DFT results

According to rev-vdW-DF2, W substituted for one Ta atom 0.9 Å beneath the N-terminated (10-11) surface of ε-TaN has a h_W above the clean-surface top atomic plane of -0.95 Å, a W displacement from the ideal lattice site of 0.07 Å, a nearest W–N separation of 1.94 Å, a nearest W–Ta separation of 2.76 Å, a Bader charge of the tungsten atom of 1.08 e and a greatest distance moved by a host atom of 0.08 Å.